{"compound": "amorphous indium gallium zinc oxide with an atomic ratio of In:Ga:Zn = 1:4:1", "system": "O atom (bonded to 1 In and 2 Ga; 3.85 Å from the defect) at an O vacancy holding one H (charge -1; as H on metal; the missing O was bonded to 1 In and 2 Ga; nearest metals In at 1.8 Å, Ga at 1.8 Å, Ga at 2.4 Å, Ga at 3.2 Å and Ga at 3.3 Å)", "method": "r2SCAN", "remark": "such values missed their lab check; a learned potential made the glass; metals trap two of the electrons, and in HSE06 such forms are almost never as stable as charge +1", "electric quadrupole coupling constant C_Q of the O-17 nucleus [MHz]": 5.18, "quadrupole asymmetry parameter η": 0.60}
{"compound": "theta-Al₂O₃", "system": "hafnium incorporated on the aluminum sublattice neighboring silicon incorporated on the aluminum sublattice, charge +1, spin 1/2, on the Al site with 4 O at a mean 1.77 Å and the Al site with 6 O at a mean 1.93 Å, about Cs symmetry, nucleus: Al with 6 O at 1.81 to 2.00 Å, 3.05 Å from the atom with the most spin, mean of 2 alike", "method": "r2SCAN on HSE06 geometries", "remark": "this charge is never the stable one", "e²qQ/h of ²⁷Al [MHz]": -4.88, "∫(ρ↑ − ρ↓) dV over the atom's Voronoi cell [electrons]": 0.011}
{"compound": "the reaction CH3CH2CHC* → CH3CHCHC* + H* on Al/Cu-terminated θ-CuAl2(101)", "method": "RPBE//rev-vdW-DF2", "remark": "not checked against measurements", "surface reaction energy ΔE, each adsorbate in its own cell [eV]": 0.46}
{"compound": "gaseous Fe(OAc)2", "system": "name: bis(acetato)iron", "method": "binary-encounter-Bethe (BEB) theory on G0W0 levels//ωB97X-D3(BJ)", "remark": "not checked against measurements", "total electron impact ionisation cross-section at 10 eV [Å²]": 0.0276, "total electron impact ionisation cross-section at 12 eV [Å²]": 0.303, "total electron impact ionisation cross-section at 15 eV [Å²]": 1.58, "total electron impact ionisation cross-section at 20 eV [Å²]": 5.06, "total electron impact ionisation cross-section at 30 eV [Å²]": 10.8, "total electron impact ionisation cross-section at 50 eV [Å²]": 16.4}
{"compound": "(101)-oriented alpha-cristobalite SiO₂ with 4.9 Q3 Si-OH surface sites per nm²", "system": "band of the bend of OH bonded to Si (mixed with the Si-O stretch of OH bonded to Si; the 2nd highest in wavenumber of 3 such; one mode per cell) at the reacting site before the step Zr-O-H* + HfCl4 → Zr-O-HfCl3* + HCl (earlier: ZrCl4 binds at O-H and loses Cl as HCl, then H2O replaces the grafted group's Cl with OH, releasing HCl (three times)), 1.6 nm² cell", "method": "PBEsol", "remark": "not checked against measurements; rough, from few k-points", "IR intensity per cell summed over both in-plane directions [km/mol]": 92}
{"compound": "the reaction SiHCl2* → SiCl2* + H* on Si-terminated HfSi(210) (axes b < c < a)", "method": "optB88-vdW//rev-vdW-DF2", "remark": "the same calculation in rev-vdW-DF2 missed its lab check", "activation energy from the adsorbed reactant [eV]": 0.71}
{"compound": "reaction H₃PO₄ + Si(OH)₃(OIn(OH)₂(H₂O)) → P(O)(OH)₂(OIn(OH)₂(H₂O)) + Si(OH)₄ in water", "system": "undissociated molecules at 1 mol/L in pure water, no explicit solvent", "method": "PBE0-D3(BJ)/SMD//B3LYP-D4", "remark": "checked against only a few measurements", "ΔrG(25 °C) [kJ/mol]": -33.2}
{"compound": "the gas-phase dissociation As(OH)(OiPr)2⁺ → As(OiPr)2 + OH⁺", "method": "ωB97M-V//ωB97X-D3(BJ)", "remark": "not checked against measurements", "energy of dissociation at 0 K [eV]": 7.95}